{"compound": "H-transfer step from adsorbed CHC(CF₃)O to the Rh(211) surface, CHC(CF₃)O* → CC(CF₃)O* + H*", "method": "harmonic transition-state theory on RPBE//rev-vdW-DF2", "log10(kf/s⁻¹) at 200 °C": 10.3, "log10(kf/s⁻¹) at 300 °C": 10.8, "log10(kf/s⁻¹) at 400 °C": 11.1, "lg(k_rev/s⁻¹) at 300 °C, site-normalised, unit coverages": 6.4}
{"compound": "H-transfer step from adsorbed CH₂CHCHCH₂ to the Ru(101̄5) surface, CH₂CHCHCH₂* → CH₂CHCCH₂* + H*", "method": "harmonic transition-state theory on optB88-vdW//rev-vdW-DF2", "remark": "the same calculation in rev-vdW-DF2 missed its lab check on barriers", "log10(kf/s⁻¹) at 200 °C": 2.9, "log10(kf/s⁻¹) at 300 °C": 4.6, "log10(kf/s⁻¹) at 400 °C": 5.8, "lg(k_rev/s⁻¹) at 300 °C, site-normalised, unit coverages": 7.2, "log10 γ at 300 °C, γ = reaction probability per gas-surface collision": 0.0}
{"compound": "reaction CH₃* + O* → CH₂* + OH* on the Mo(110) surface", "method": "harmonic transition-state theory on optB88-vdW//rev-vdW-DF2", "remark": "the same calculation in rev-vdW-DF2 missed its lab check on barriers", "log10 of the forward rate constant in s⁻¹ at 200 °C, per site at unit coverages": -1.3, "log10 of the forward rate constant in s⁻¹ at 300 °C, per site at unit coverages": 1.2, "log10 of the forward rate constant in s⁻¹ at 400 °C, per site at unit coverages": 3.0, "lg(k_rev/s⁻¹) at 300 °C, site-normalised, unit coverages": 8.2}
{"compound": "Ir(211)-mediated conversion of Ir(acac)(CO)* to Ir(CO)* and acac*", "system": "acac: acetylacetonate", "method": "harmonic transition-state theory on r2SCAN+rVV10//rev-vdW-DF2", "remark": "the same calculation in rev-vdW-DF2 missed its lab check on barriers; the barrier may be too low, as DFT didn't follow the whole path", "log10(kf/s⁻¹) at 200 °C": 9.4, "log10(kf/s⁻¹) at 300 °C": 10.3, "log10(kf/s⁻¹) at 400 °C": 10.9, "lg(k_rev/s⁻¹) at 300 °C, site-normalised, unit coverages": 5.8}